DFT results

DD-r²SCAN run on ferroelectric orthorhombic hafnia, point defect N_O, on the O site with 3 Hf neighbours at a mean 2.10 Å, net spin 1 μB at charge +2 and 0 μB at charge +1, in a metastable form at charge +2 (remark: such values missed their lab check) finished: vertical emission energy if radiative (electron capture at charge +2) = 3.44 eV, vertical photoionization energy (electron release from charge +1) = 6.34 eV, vertical emission energy if radiative (hole capture at charge +1) = 0.54 eV, vertical photoionization energy (hole release from charge +2) = 3.43 eV
hybrid DFT (HSE06) run on β-gallium(III) oxide, C_O–V_O pair, on the O site with 3 Ga neighbours at a mean 1.91 Å and the O site with 4 Ga neighbours at a mean 2.01 Å, net spin 1 μB at charge -1 and 0 μB at charge -2, in a metastable form at charge -2 (remark: one charge is never the lowest (negative U); the host also self-traps holes; such energies were too low in their lab check) finished: vertical emission energy if radiative (hole capture at charge -2) = 2.80 eV
DFT (r2SCAN) run on gallium(III) nitride, As_N–V_N pair, net spin 1 μB at charge +2 and 0 μB at charge +1 (remark: one charge is never the lowest (negative U); one charge would lose its carrier to a band; such energies were too low in their lab check) finished: vertical emission energy if radiative (electron capture at charge +2) = 1.75 eV, vertical photoionization energy (hole release from charge +2) = 0.61 eV
HISS run on alpha-Al2O3 [R-3c], Co on Al's site, net spin 1 μB at charge +1 and 0 μB at charge 0 (remark: such values missed their lab check) finished: vertical emission energy if radiative (electron capture at charge +1) = 7.15 eV, vertical photoionization energy (electron release from charge 0) = 9.08 eV, vertical emission energy if radiative (hole capture at charge 0) = 0.37 eV, vertical photoionization energy (hole release from charge +1) = 2.30 eV
hybrid DFT (HSE06) run on silicon, substitutional Au impurity complexed with vanadium in an interstitial position, net spin 2 μB at charge 0 and 3 μB at charge -1 (remark: such energies were too low in their lab check) finished: vertical emission energy if radiative (electron capture at charge 0) = 0.29 eV, vertical photoionization energy (electron release from charge -1) = 0.50 eV, vertical emission energy if radiative (hole capture at charge -1) = 0.64 eV, vertical photoionization energy (hole release from charge 0) = 0.85 eV
HISS run on monoclinic ZrO2 [P21/c], interstitial N, net spin 1 μB at charge 0 and 0 μB at charge -1, in a metastable form at charge 0 (remark: one charge is never the lowest (negative U); such values missed their lab check) finished: vertical emission energy if radiative (electron capture at charge 0) = 1.40 eV, vertical photoionization energy (electron release from charge -1) = 4.71 eV
DD-r²SCAN run on α-quartz silicon dioxide, Al_Si–F_i pair, net spin 0 μB at charge 0 and 1 μB at charge -1 (remark: the same atoms are lower as another defect; a lower electronic state was found; such values missed their lab check) finished: vertical emission energy if radiative (electron capture at charge 0) = 1.27 eV, vertical photoionization energy (hole release from charge 0) = 9.31 eV
DFT (r2SCAN) run on HZO [Pc], W_Hf–H_i pair, net spin 1 μB at charge -2 and 0 μB at charge -3, in a metastable form at charge -2 (remark: the host also self-traps holes; such energies were too low in their lab check) finished: vertical emission energy if radiative (hole capture at charge -3) = 3.14 eV
DD-r²SCAN run on beta-silicon nitride, C_Si–V_N pair, on the N site with 3 Si neighbours at a mean 1.74 Å, net spin 1 μB at charge 0 and 0 μB at charge -1, in a metastable form at charge 0 (remark: such values missed their lab check) finished: vertical emission energy if radiative (electron capture at charge 0) = 1.65 eV, vertical photoionization energy (electron release from charge -1) = 3.96 eV, vertical emission energy if radiative (hole capture at charge -1) = 2.99 eV, vertical photoionization energy (hole release from charge 0) = 5.30 eV
hybrid DFT (HSE06) run on bixbyite In2O3 [Ia-3], Sn on In's site next to a vacancy of O, on the In site with 6 O neighbours at a mean 2.19 Å, net spin 0 μB at charge +3 and 1 μB at charge +2 (remark: one charge is never the lowest (negative U); the pair isn't bound at some charges; the host also self-traps holes; such energies were too low in their lab check) finished: vertical emission energy if radiative (hole capture at charge +2) = 1.63 eV
hybrid DFT (HSE06) run on 3C-silicon carbide, point defect Cl_C, net spin 0 μB at charge +3 and 1 μB at charge +2 (remark: such energies were too low in their lab check) finished: vertical emission energy if radiative (electron capture at charge +3) = 0.66 eV, vertical photoionization energy (electron release from charge +2) = 0.93 eV, vertical emission energy if radiative (hole capture at charge +2) = 1.30 eV, vertical photoionization energy (hole release from charge +3) = 1.56 eV
HISS run on anatase TiO2 [I41/amd], Ni on Ti's site, net spin 0 μB at charge 0 and 1 μB at charge -1 (remark: the same atoms are lower as another defect; such values missed their lab check) finished: vertical emission energy if radiative (electron capture at charge 0) = 2.08 eV, vertical photoionization energy (electron release from charge -1) = 4.21 eV
hybrid DFT (HSE06) run on monoclinic IGZO [P2/m], Li_Zn–Li_Zn pair, with its cations ordered, net spin 1 μB at charge +1 and 0 μB at charge 0 (remark: such energies were too low in their lab check) finished: vertical emission energy if radiative (electron capture at charge +1) = 1.34 eV, vertical photoionization energy (hole release from charge +1) = 1.68 eV
DFT (r2SCAN) run on cubic Y2O3 [Ia-3], vanadium (V, which isn't a vacancy) on Y's site, on the Y site with 6 O neighbours at a mean 2.28 Å, net spin 0 μB at charge +2 and 1 μB at charge +1 (remark: such energies were too low in their lab check) finished: vertical emission energy if radiative (electron capture at charge +2) = 1.84 eV, vertical photoionization energy (electron release from charge +1) = 4.12 eV
HISS run on diamond (carbon), Mg_C–V_C pair, net spin 1 μB at charge +1 and 0 μB at charge 0 (remark: the spin is unsure; may be a broken-symmetry spin state; such values missed their lab check) finished: vertical emission energy if radiative (electron capture at charge +1) = 5.30 eV, vertical photoionization energy (electron release from charge 0) = 5.60 eV, vertical emission energy if radiative (hole capture at charge 0) = 0.42 eV, vertical photoionization energy (hole release from charge +1) = 0.72 eV
hybrid DFT (HSE06) run on hexagonal lanthana [P-3m1], point defect Sn_La, net spin 0 μB at charge +1 and 1 μB at charge 0, in a metastable form at charge +1 (remark: one charge is never the lowest (negative U); the host also self-traps holes; such energies were too low in their lab check) finished: vertical emission energy if radiative (hole capture at charge 0) = 1.53 eV, vertical photoionization energy (hole release from charge +1) = 4.31 eV
hybrid DFT (HSE06) run on c-boron nitride, point defect Ti_B, net spin 0 μB at charge +1 and 1 μB at charge 0 (remark: such energies were too low in their lab check) finished: vertical emission energy if radiative (electron capture at charge +1) = 2.01 eV, vertical photoionization energy (electron release from charge 0) = 3.05 eV, vertical emission energy if radiative (hole capture at charge 0) = 2.74 eV, vertical photoionization energy (hole release from charge +1) = 3.78 eV